With DFT (r2SCAN), we obtain for Ti2TaFe4Ru2Ge3 in I4/mmm a bulk modulus of 209 GPa. Calculations on ScAlTe3 in Pnma (no spin) with r2SCAN+rVV10 yield a density of 4.72 g/cm³ and a cohesive energy of 4.10 eV/atom. With DFT (r2SCAN), we obtain for the (010) facet of Mn2Co3Al in Cmmm a surface energy of 2.1 J/m2. Calculations on La3PdAlS7 in P6_3 with DFT (r2SCAN) yield a formation energy of -1.9 eV/atom. With AFQMC on cohesion (against r2SCAN), we obtain for LiBe4P3 in I-4m2 a correction by AFQMC to the cohesive energy of -0.07 eV per atom. With r2SCAN+rVV10, we obtain for YReNSeF2 in P1 a density of 6.89 g/cm³, an energy above competing phases of 336 meV/atom and a cohesive energy of 5.68 eV/atom. With diffusion Monte Carlo on cohesion (with LDA's fixed nodes), we obtain for YZrO2N in P6_3cm a cohesive energy by diffusion Monte Carlo of 7.33 eV per atom. Calculations on NaBi2SbO6 in P21/c (no spin) with r2SCAN+rVV10 yield a computed band gap of 3.2 eV.